## short-circuited TiN(111)/Al0.67Sc0.33N(0001)/TiN(111) capacitor with a wurtzite film and Ti-terminated electrodes, 8 cation planes thick, ordered alloy with zigzag chains of the rarer cation, at +1% biaxial strain, rock-salt TiN strained to fit the film, abrupt single-domain model
r²SCAN+rVV10 results
remark: not checked against measurements
out-of-plane polarization in the film's middle as a share of the bulk's: 108 %

## shorted ferroelectric capacitor with P4mm BaTiO3(001) meeting the terminal Co plane of CoAl(001) at both interfaces, 16 cation planes thick, ending in TiO2 below and BaO above, CsCl-type CoAl strained to fit the film, abrupt single-domain model, polarized toward the top interface
r²SCAN+rVV10 results
remark: not checked against measurements; carriers spilled into the film in r2SCAN+rVV10, so barriers and fields reflect a pinned band edge, not the interface
out-of-plane polarization in the film's middle as a share of the bulk's: 74 %

## parallel-plate capacitor of wurtzite-type AlN(0001) with both Al(111) plates grounded, 6 cation planes thick, fcc Al strained to fit the film, abrupt single-domain model
r²SCAN+rVV10 results
remark: not checked against measurements; the film is so thin that its interfaces distort its middle; an electrode reconstructed
out-of-plane polarization in the film's middle as a share of the bulk's: 100 %

## tetragonal (P4mm) BaTiO3(001) sandwiched between short-circuited Al(001) electrodes, 17 cation planes thick, ending in TiO2, fcc Al strained to fit the film, abrupt single-domain model
r²SCAN+rVV10 results
remark: not checked against measurements; carriers spilled into the film in r2SCAN+rVV10, so barriers and fields reflect a pinned band edge, not the interface
out-of-plane polarization in the film's middle as a share of the bulk's: 86 %

## short-circuited RuO2(100)/Pca2_1-HfO2(001)/RuO2(100) heterostructure with each electrode terminated by its O plane, 8 cation planes thick, rutile RuO2 strained to fit the film, abrupt single-domain model, polarization counted from cubic fluorite
r²SCAN+rVV10 results
remark: not checked against measurements; an electrode reconstructed
out-of-plane polarization in the film's middle as a share of the bulk's: 70 %

## a shorted capacitor of tetragonal (P4mm) PbTiO3 (001) between Ir(001) electrodes, 17 cation planes thick, ending in PbO, fcc Ir strained to fit the film, abrupt single-domain model
r²SCAN+rVV10 results
remark: not checked against measurements
out-of-plane polarization in the film's middle as a share of the bulk's: 104 %

## Pca2_1 Hf0.5Zr0.5O2(001) ferroelectric capacitor with W(001) electrodes under short-circuit boundary conditions, 8 cation planes thick, ordered alloy, bcc W strained to fit the film, abrupt single-domain model, polarization counted from cubic fluorite
r²SCAN+rVV10 results
remark: not checked against measurements; the electrode is strained by up to 5.2%
out-of-plane polarization in the film's middle as a share of the bulk's: 105 %

## short-circuited NbN(111)/Ga0.67Sc0.33N(0001)/NbN(111) capacitor with a wurtzite film and Nb-terminated electrodes, 8 cation planes thick, ordered alloy with zigzag chains of the rarer cation, rock-salt NbN strained to fit the film, abrupt single-domain model
r²SCAN+rVV10 results
remark: not checked against measurements; the electrode is strained by up to 6.2%
out-of-plane polarization in the film's middle as a share of the bulk's: 100 %

## wurtzite-structured Al0.67Sc0.33N(0001) thin film with zirconium-terminated ZrB2(0001) top and bottom electrodes shorted together, 8 cation planes thick, ordered alloy with zigzag chains of the rarer cation, AlB2-type ZrB2 strained to fit the film, abrupt single-domain model
r²SCAN+rVV10 results
remark: not checked against measurements; carriers spilled into the film in r2SCAN+rVV10, so barriers and fields reflect a pinned band edge, not the interface
out-of-plane polarization in the film's middle as a share of the bulk's: 108 %

## parallel-plate capacitor of wurtzite-type Al0.67Sc0.33N(0001) with both Mo(110) plates grounded, 8 cation planes thick, ordered alloy with zigzag chains of the rarer cation, bcc Mo strained to fit the film, abrupt single-domain model, with 1 N added for each outermost cation at its top interface, polarized toward the top interface
r²SCAN+rVV10 results
remark: not checked against measurements
out-of-plane polarization in the film's middle as a share of the bulk's: 105 %

## tetragonal (P4mm) BaTiO3(001) sandwiched between short-circuited Pd(001) electrodes, 17 cation planes thick, ending in TiO2, fcc Pd strained to fit the film, abrupt single-domain model
r²SCAN+rVV10 results
remark: not checked against measurements; carriers spilled into the film in r2SCAN+rVV10, so barriers and fields reflect a pinned band edge, not the interface
out-of-plane polarization in the film's middle as a share of the bulk's: 76 %

## a shorted capacitor of tetragonal (P4mm) BaTiO3 (001) between Au(001) electrodes, 16 cation planes thick, ending in TiO2 below and BaO above, fcc Au strained to fit the film, abrupt single-domain model, polarized toward the top interface
r²SCAN+rVV10 results
remark: not checked against measurements; a band edge is near the Fermi level in r2SCAN+rVV10, so carriers may spill into the film
out-of-plane polarization in the film's middle as a share of the bulk's: 103 %

## parallel-plate capacitor of wurtzite-type AlN(0001) with both W(110) plates grounded, 8 cation planes thick, bcc W strained to fit the film, abrupt single-domain model
r²SCAN+rVV10 results
remark: not checked against measurements
out-of-plane polarization in the film's middle as a share of the bulk's: 102 %

## tetragonal (P4mm) PbTiO3(001) sandwiched between short-circuited Pt(001) electrodes, 25 cation planes thick, ending in TiO2, fcc Pt strained to fit the film, abrupt single-domain model
r²SCAN+rVV10 results
remark: not checked against measurements
out-of-plane polarization in the film's middle as a share of the bulk's: 97 %

## a shorted capacitor of polar (Pca21) HfO2 (001) between W(110) electrodes, 8 cation planes thick, bcc W strained to fit the film, abrupt single-domain model, polarization counted from cubic fluorite
r²SCAN+rVV10 results
remark: not checked against measurements
out-of-plane polarization in the film's middle as a share of the bulk's: 107 %

## a shorted capacitor of wurtzite Al0.67Sc0.33N (0001) between Al(111) electrodes, 8 cation planes thick, ordered alloy with zigzag chains of the rarer cation, fcc Al strained to fit the film, abrupt single-domain model, with 1 N removed and 1 O added for each outermost cation at its top interface, polarized toward the top interface
r²SCAN+rVV10 results
remark: not checked against measurements; an electrode reconstructed; carriers spilled into the film in r2SCAN+rVV10, so barriers and fields reflect a pinned band edge, not the interface
out-of-plane polarization in the film's middle as a share of the bulk's: 93 %